Formula  Space group  Method  ΔHf [eV atom⁻¹]  experiment
orthorhombic Fe3RuIr4  #51  r²SCAN  -0.09  -
π-SnS  #198  r2SCAN+rVV10  -0.52  SnS (Pnma): formation enthalpy -100 kJ/mol (298 K)